amorphous indium-gallium oxide (1:1 In:Ga), O atom (bonded to 3 In; to 4 In and 1 Ga without the defect; 3.12 Å from the defect) at interstitial H (charge +1; as a hydroxyl; nearest metals Ga at 2.4 Å, In at 2.7 Å, Ga at 3.0 Å, Ga at 3.0 Å and In at 3.1 Å)
functional: DFT-r2SCAN
remark: not checked against measurements; a learned potential made the glass; without the cell's charged background, about 0.2 eV higher per unit of positive charge; with the core hole its sign may differ
initial-state O 1s binding-energy shift (relative to its element's mean in the defect-free film): -0.42 eV
initial-state O 1s binding-energy shift (relative to the same atom without the defect): -0.10 eV

InSb (indium(III) antimonide) (F4̄3m, No. 216), slip by 1/6[112̄] on the (111) plane, in the glide set
functional: DFT-r2SCAN
slip vector length: 2.676 Å

amorphous oxide with a metal composition of In:Ga:Zn = 2:1:2, In atom (bonded to 6 O; 3.94 Å from the defect) at an O vacancy holding one H (charge +1; as H on metal; the missing O was bonded to 2 Ga and 1 Zn; nearest metals Ga at 1.8 Å, Zn at 2.1 Å, Ga at 2.3 Å, Zn at 2.9 Å and In at 3.2 Å)
functional: LAK on r²SCAN geometries
remark: such values missed their lab check, which had only other elements; a learned potential made the glass; the sign means little, as η is near 1
quadrupole coupling C_Q of ¹¹⁵In: -200 MHz

initially clean Pd(110) after adsorption of 9.3 Cl atoms per nm², reaction Cl(g) → Cl(surface), 0.86 nm² cell
functional: RPBE//r²SCAN+rVV10
remark: r2SCAN+rVV10 missed its lab check; a rebuilt layer, which a real surface needn't reach; its electronic state is in doubt; r2SCAN+rVV10's magnetism here may be an artefact
mean reaction energy (from zero up to this coverage): -2.30 eV

α-quartz silicon dioxide, As_Si–C_Si, charge 0, spin 1/2, about C1 symmetry, nucleus: O with 1 Si at 1.62 Å and 1 As at 1.73 Å, 1.73 Å from the atom with the most spin, the lower in isotropic coupling's size of 2 such
functional: r²SCAN on HSE06 geometries
remark: this charge is never the stable one
quadrupole coupling eQVzz/h of ¹⁷O: -8.02 MHz
net spin on the atom (in its Voronoi cell): 0.035 electrons

reaction Ni(tmeda)(C2H4)Cl* → Ni(tmeda)Cl* + C2H4* on Al/Ni-terminated NiAl(110), tmeda: tetramethylethylenediamine
functional: RPBE//rev-vdW-DF2
remark: this method puts whole depositions too far uphill; a bond is so stretched that an adsorbate may be little more than its pieces
reaction energy (each species adsorbed separately): -0.43 eV

amorphous oxide with a metal composition of In:Ga:Zn = 3:1:2, In atom (bonded to 5 O; 3.70 Å from the defect) at an O vacancy (charge 0; the missing O was bonded to 2 In and 1 Ga; nearest metals In at 1.7 Å, In at 1.9 Å, Ga at 2.3 Å, In at 3.3 Å and In at 3.7 Å)
functional: LAK on r²SCAN geometries
remark: such values missed their lab check, which had only other elements; a learned potential made the glass; it may ionize in a larger cell
quadrupole coupling C_Q of ¹¹⁵In: -193 MHz

stepped H-covered Si(001)-(2×1) with SB steps of the nonrebonded type, reaction SiCl4(g) + H* → SiCl3* + HCl(g) (exchange with a surface group; the two bonds swap partners) at a surface Si atom at a step's edge, 4.73 nm² cell
functional: ωB97M-V//r²SCAN+rVV10 with a CCSD(T) cluster correction
remark: not checked against measurements
activation barrier (from the adsorbed state): 2.84 eV
transition-state energy (relative to the separated reactants): 2.47 eV
reverse barrier (from the adsorbed products): 1.94 eV
overall barrier (largest rise from any state to a later one, desorption included): 2.84 eV